Computed values

crystal; symmetry; method; workfunction [eV]
As2Se6S (101) surface; C2/m, no. 12; r2SCAN+D4; 5.16